Calculated properties

PBE run on orthorhombic Mn2CuSi4 (space group Cmcm, No. 63) finished: enthalpy of formation = -0.14 eV/atom
PET-OMAD-S (machine-learned potential) run on trigonal SnSiC2 (space group P3m1, No. 156) finished: enthalpy of formation = 0.41 eV/atom
r²SCAN run on trigonal TaNbN (space group P3m1, No. 156) (remark: doubtful: it includes the strain energy of another functional's geometry) finished: enthalpy of formation = -0.92 eV/atom
PBE run on trigonal ScInAlN3 (space group P3m1, No. 156) finished: enthalpy of formation = -0.81 eV/atom